Calculated properties

Crystal  Symmetry  Case  Functional  Remark  Surface energy [J/m2]
PtNiGe2(100) surface  Pmn21  film 3.7 angstroms in thickness  optB88-vdW  doubtful: it includes the strain energy of another functional's geometry  0.97
MgZnO2(11-20) surface  R3m  film 4.8 angstroms in thickness  DFT (r2SCAN)  -  1.36